DFT results

compound, symmetry, theory, result
AlSnSe, R-3m, HSE06 with spin–orbit coupling, undoped Seebeck coefficient at 300 K in the density-of-states scattering model 38 μV K⁻¹
SrCaS2, R-3m, r2SCAN+rVV10 and r2SCAN, m_pol (holes) 1.4 m₀
CaFeGaO4, Cmcm, r2SCAN with spin–orbit coupling, iron orbital moment m_orb for the [0 1 0.04] spin direction 0.017 μB; Fe orbital moment for magnetization along the a axis 0.015 μB
Cs2GdYO4, P-3m1, r2SCAN with spin–orbit coupling, magnetocrystalline anisotropy constant 0.035 MJ/m³; magnetic anisotropy energy (MAE) 0.032 meV per magnetic atom
La3Ir2Ga4, C2/m, r2SCAN meta-GGA, principal EFG component Vzz at the Ir site 11.6 ×10²¹ V/m²; ηQ(Ir) 0.38; magnitude of e²qQ/h at the Ir site 229 MHz; highest NQR transition frequency for Ir 117 MHz
CaMg2Bi2, P-3m1, r2SCAN+rVV10 and r2SCAN, m_pol (holes) 0.23 m₀
Ba5Mg4Au4, I4/m, r2SCAN meta-GGA, magnitude of e²qQ/h at the Au site 216 MHz; highest NQR transition frequency for Au 111 MHz
NiPt2Cu, R-3m, r2SCAN meta-GGA, principal EFG component Vzz at the Pt site 5.30 ×10²¹ V/m²; ηQ(Pt) 0.00